low-density amorphous structure of InGaZnO4 at 4.75 grams per cubic centimetre, O atom (neighbours Ga at 1.80 Å (which has 4 O), In at 2.17 Å (5 O), In at 2.29 Å (5 O)), defect-free, melt-quenched sample 6
functional: r²SCAN
remark: not checked against measurements; a learned potential made the glass
initial-state ΔBE(O 1s) vs. the O mean in the defect-free film: -0.28 eV